Calculated properties

| compound | symmetry | case | theory | theoretical bandgap [eV] |
|---|---|---|---|---|
| Hf2ZrSe3Te3 | Cm | - | vdW-DF2 | 0.0 |
| LaNaTa2O7 | I-4m2 | - | DFT-HSE06 | 3.8 |
| LiNaNbO6Ta | C2 | - | DFT (LDA) | 3.8 |
| GeO6Si2 | C222 | pressure: 9 GPa | DFT-HSE06 | 6.8 |
| ordered Ge0.5Si0.5O2 | Cmmm | under biaxial strain of +1% in the (001) plane | GW (G₀W₀@PBEsol) | 5.4 |
| lanthanum yttrium oxide (LaYO3) | P3m1 | under biaxial strain of -1.2% in the (11-20) plane | WC | 3.9 |
| SrAl2ZrO6 | P4/mmm | at 8 GPa | HSE06@PBE | 3.7 |
| Ga4B2N3P3 | P3m1 | at 1.5 GPa | DFT-PBEsol | 0.0 |